Computed values

1. Dy2O3 (space group Ia-3), interstitial Ar, in the growth that favours it most, with chemical potentials relative to the elements of 0 eV for Ar: r²SCAN with HSE06 band edges (remark: a lower state may be missing; the guest's 4f shell is frozen; not checked against measurements) formation energy at the VBM for charge state 0 4.10 eV, formation energy at the VBM for charge state -1 9.31 eV, formation energy at the VBM for charge state -2 14.88 eV, energy of defect formation with the Fermi level at the gap centre 4.10 eV
2. tetragonal perovskite BTO, interstitial Li, dopant-favourable growth limit, μ_Li − μ_Li(elemental) = -0.43 eV: r²SCAN with HSE06 band edges (remark: the perfect host is probably unstable at 0 K; a lower state may be missing; not checked against measurements) formation energy at the VBM for charge state +1 -2.23 eV, energy of defect formation with the Fermi level at the gap centre -0.58 eV
3. luzonite Ga3AlAs4 (space group P-43m), Cl on As's site, an ordered alloy, in the growth that favours it most, with chemical potentials relative to the elements of -2.26 eV for Cl and -0.9 eV for As: r²SCAN with HSE06 band edges (remark: not checked against measurements) formation energy at the VBM for charge state +2 0.54 eV, formation energy at the VBM for charge state +1 1.77 eV, formation energy at the VBM for charge state 0 2.81 eV, formation energy at the VBM for charge state -2 6.88 eV, energy of defect formation with the Fermi level at the gap centre 2.21 eV
4. Zn4SeS3 (space group P-43m), Sb on S's site, an ordered alloy, in the growth that favours it most, with chemical potentials relative to the elements of -0.15 eV for Sb and -1.97 eV for S: r²SCAN with HSE06 band edges + a polaron self-interaction correction (remark: not checked against measurements) formation energy at the VBM for charge state 0 1.45 eV
5. rhombohedral bismuth(III) telluride, Br substituting for Te, Wyckoff 3a site with 6 Bi neighbours, mean distance 3.27 Å, under the most favourable growth conditions, Δμ_Br = -1.19 eV and Δμ_Te = -0.45 eV relative to the elemental phases: r²SCAN+rVV10 with HSE06 band edges (remark: not checked against measurements) formation energy at the VBM for charge state +1 -0.37 eV, formation energy at the VBM for charge state -1 1.83 eV, energy of defect formation with the Fermi level at the gap centre 0.05 eV
6. cristobalite-like germanium diselenide (space group I-42d), Pt substituting for Ge, best-case growth conditions for incorporation, μ_Pt = -1.09 eV and μ_Ge = -0.67 eV with the elemental standard states as zero: r²SCAN+rVV10 with HSE06 band edges (remark: an unsure finite-size correction; not checked against measurements) formation energy at the VBM for charge state -4 9.49 eV
7. BiSbTe3 (space group P2/m), B on Te's site, an ordered alloy, on the 2n site with 1 Sb + 2 Bi neighbours at a mean 3.04 Å, in the growth that favours it most, with chemical potentials relative to the elements of 0 eV for B and -0.22 eV for Te: r²SCAN+rVV10 with HSE06 band edges (remark: an unsure finite-size correction; not checked against measurements) formation energy at the VBM for charge state -1 3.67 eV, formation energy at the VBM for charge state -2 4.13 eV, formation energy at the VBM for charge state -3 4.57 eV, energy of defect formation with the Fermi level at the gap centre 3.37 eV
8. MgZnSe2 (space group P-4m2), interstitial Na, ordered phase of the alloy, optimal growth conditions for incorporation, Na chemical potential -1.12 eV relative to its elemental reference: r²SCAN+rVV10 with HSE06 band edges (remark: a lower state may be missing; not checked against measurements) formation energy at the VBM for charge state +1 -0.75 eV, energy of defect formation with the Fermi level at the gap centre 0.72 eV
9. MgZnO2 (space group Pmc21), Be on Mg's site, an ordered alloy, in the growth that favours it most, with chemical potentials relative to the elements of -4.85 eV for Be and -4.85 eV for Mg: r²SCAN with HSE06 band edges + a polaron self-interaction correction (remark: the host itself is unstable; the chemical potentials are unsure; not checked against measurements) formation energy at the VBM for charge state +1 0.04 eV
10. 2H-molybdenum diselenide, interstitial Fe, dopant-favourable growth limit, μ_Fe − μ_Fe(elemental) = 0 eV: r²SCAN+rVV10 with HSE06 band edges (remark: a lower state may be missing; not checked against measurements) formation energy at the VBM for charge state +2 1.21 eV, formation energy at the VBM for charge state +1 1.42 eV, formation energy at the VBM for charge state 0 2.35 eV, formation energy at the VBM for charge state -1 3.56 eV, formation energy at the VBM for charge state -2 5.14 eV, energy of defect formation with the Fermi level at the gap centre 2.11 eV
11. cubic scandia (space group Ia-3), interstitial Au, atoms exchanged with reservoirs of the pure elements: DFT-HSE06 (remark: a lower state may be missing; an unsure finite-size correction; not checked against measurements) formation energy at the VBM for charge state +5 -0.65 eV
12. MgZn7Se8 (space group F-43m), interstitial N, ordered phase of the alloy, optimal growth conditions for incorporation, N chemical potential -1.03 eV relative to its elemental reference: r²SCAN with HSE06 band edges (remark: a lower state may be missing; not checked against measurements) formation energy at the VBM for charge state -3 11.83 eV, energy of defect formation with the Fermi level at the gap centre 4.43 eV
13. Al4Sb3As (space group P-43m), Re substituting for Al, chemically ordered alloy, growth conditions giving the lowest formation energy, Δμ(Re) = -0.21 eV, Δμ(Al) = -0.48 eV with respect to elemental Re and Al: r²SCAN+rVV10 with HSE06 band edges (remark: the defect may not keep this charge in a larger cell; not checked against measurements) formation energy at the VBM for charge state +3 3.93 eV
14. GaAl7N8 (space group Cm), Ir substituting for Al, chemically ordered alloy, 4b position with a first shell of 4 N at a mean radius of 1.89 Å, growth most favourable to this defect, μ − μ_element = -0.98 eV for Ir and -2.23 eV for Al: r²SCAN with HSE06 band edges (remark: not checked against measurements) formation energy at the VBM for charge state +2 2.59 eV, formation energy at the VBM for charge state +1 4.20 eV, formation energy at the VBM for charge state 0 6.54 eV, formation energy at the VBM for charge state -1 9.83 eV, formation energy at the VBM for charge state -2 14.24 eV, energy of defect formation with the Fermi level at the gap centre 6.54 eV
15. CuAu-ordered GaAlAs2, interstitial Fe, ordered phase of the alloy, optimal growth conditions for incorporation, Fe chemical potential 0 eV relative to its elemental reference: r²SCAN with HSE06 band edges (remark: a lower state may be missing; not checked against measurements) formation energy at the VBM for charge state +2 1.12 eV, formation energy at the VBM for charge state +1 1.35 eV, formation energy at the VBM for charge state 0 2.51 eV, energy of defect formation with the Fermi level at the gap centre 2.27 eV
16. Ga3AlP4 (space group P-43m), Ge substituting for P, chemically ordered alloy, growth conditions giving the lowest formation energy, Δμ(Ge) = 0 eV, Δμ(P) = -1.05 eV with respect to elemental Ge and P: r²SCAN with HSE06 band edges (remark: not checked against measurements) formation energy at the VBM for charge state +1 0.97 eV, formation energy at the VBM for charge state 0 1.18 eV, formation energy at the VBM for charge state -1 1.72 eV, energy of defect formation with the Fermi level at the gap centre 0.57 eV
17. magnesium aluminum oxide spinel, Gd substituting for Al, best-case growth conditions for incorporation, μ_Gd = -1.38 eV and μ_Al = -0.2 eV with the elemental standard states as zero: r²SCAN with HSE06 band edges + a polaron self-interaction correction (remark: not converged with the cell's size; the guest's 4f shell is frozen; not checked against measurements) formation energy at the VBM for charge state +1 2.00 eV
18. PZT 50/50 (space group R3m), Be substituting for Ti, best-case growth conditions for incorporation, μ_Be = -4.85 eV and μ_Ti = -8.05 eV with the elemental standard states as zero: r²SCAN with HSE06 band edges (remark: not checked against measurements) formation energy at the VBM for charge state -2 4.71 eV, energy of defect formation with the Fermi level at the gap centre 0.83 eV
19. GaAl3P4 (space group P-43m), Cr substituting for Ga, chemically ordered alloy, growth conditions giving the lowest formation energy, Δμ(Cr) = -1.01 eV, Δμ(Ga) = -0.91 eV with respect to elemental Cr and Ga: r²SCAN with HSE06 band edges (remark: not checked against measurements) formation energy at the VBM for charge state +1 0.93 eV, formation energy at the VBM for charge state 0 1.64 eV, formation energy at the VBM for charge state -1 3.16 eV, formation energy at the VBM for charge state -2 5.38 eV, energy of defect formation with the Fermi level at the gap centre 1.64 eV
20. rutile germania (space group P4_2/mnm), W substituting for Ge, best-case growth conditions for incorporation, μ_W = -1.15 eV and μ_Ge = 0 eV with the elemental standard states as zero: r²SCAN with HSE06 band edges (remark: not checked against measurements) formation energy at the VBM for charge state +2 -3.47 eV, formation energy at the VBM for charge state +1 -1.85 eV, energy of defect formation with the Fermi level at the gap centre 0.03 eV
21. 2H-molybdenum ditelluride (space group P6_3/mmc), Sr substituting for Mo, best-case growth conditions for incorporation, μ_Sr = -4.04 eV and μ_Mo = -0.92 eV with the elemental standard states as zero: r²SCAN+rVV10 with HSE06 band edges (remark: a lower state may be missing; not checked against measurements) formation energy at the VBM for charge state -3 7.35 eV, formation energy at the VBM for charge state -4 8.79 eV
22. wurtzite beryllia, Pt substituting for Be, best-case growth conditions for incorporation, μ_Pt = 0 eV and μ_Be = -4.85 eV with the elemental standard states as zero: r²SCAN with HSE06 band edges (remark: not converged with the cell's size; an unsure finite-size correction; not checked against measurements) formation energy at the VBM for charge state +3 0.56 eV, formation energy at the VBM for charge state +2 0.86 eV, formation energy at the VBM for charge state -3 25.68 eV, formation energy at the VBM for charge state -4 33.50 eV
23. Bi3SbTe6 (space group R-3m), I substituting for Te, chemically ordered alloy, host site 3a with 6-fold Bi coordination, d_avg = 3.26 Å, in the growth limit that most favors the defect, μ_I = -1.06 eV and μ_Te = -0.22 eV vs. the elements: r²SCAN+rVV10 with HSE06 band edges (remark: not checked against measurements) formation energy at the VBM for charge state +1 0.40 eV, energy of defect formation with the Fermi level at the gap centre 0.75 eV
24. zincblende gallium(III) phosphide (space group F-43m), interstitial Pt, dopant-favourable growth limit, μ_Pt − μ_Pt(elemental) = -1.09 eV: r²SCAN with HSE06 band edges (remark: a lower state may be missing; not checked against measurements) formation energy at the VBM for charge state +2 2.51 eV, formation energy at the VBM for charge state +1 2.65 eV, formation energy at the VBM for charge state 0 3.10 eV, energy of defect formation with the Fermi level at the gap centre 3.10 eV
25. zincblende GeSi, Pd substituting for Si, best-case growth conditions for incorporation, μ_Pd = -1.02 eV and μ_Si = 0 eV with the elemental standard states as zero: r²SCAN with HSE06 band edges (remark: not checked against measurements) formation energy at the VBM for charge state +2 2.25 eV, formation energy at the VBM for charge state +1 1.92 eV
26. zircon (ZrSiO4), Au substituting for Zr, atoms exchanged with reservoirs of the pure elements: DFT-HSE06 (remark: a hybrid suits this metal reservoir poorly; not checked against measurements) formation energy at the VBM for charge state -1 17.03 eV, formation energy at the VBM for charge state -2 19.66 eV, formation energy at the VBM for charge state -3 24.27 eV
27. zircon-type hafnium orthosilicate, Au substituting for Si, atoms exchanged with reservoirs of the pure elements: DFT-HSE06 (remark: not checked against measurements) formation energy at the VBM for charge state -3 23.53 eV
28. rhombohedral bismuth(III) selenide (space group R-3m), Cu substituting for Bi, best-case growth conditions for incorporation, μ_Cu = -0.31 eV and μ_Bi = -0.99 eV with the elemental standard states as zero: r²SCAN+rVV10 with HSE06 band edges + a polaron self-interaction correction (remark: not checked against measurements) formation energy at the VBM for charge state -1 1.39 eV
29. rocksalt lead(II) selenide (space group Fm-3m), Si substituting for Pb, best-case growth conditions for incorporation, μ_Si = 0 eV and μ_Pb = -0.52 eV with the elemental standard states as zero: r²SCAN+rVV10 with HSE06 band edges (remark: not checked against measurements) formation energy at the VBM for charge state +2 0.53 eV, formation energy at the VBM for charge state +1 1.21 eV, formation energy at the VBM for charge state 0 1.38 eV, energy of defect formation with the Fermi level at the gap centre 1.25 eV